Compound & Symmetry & Method & Calculated E$_{g}$ [eV] \\
\hline
NaAuO$_{2}$ (sodium gold oxide) & C2/m & DFT-PBEsol & 1.21 \\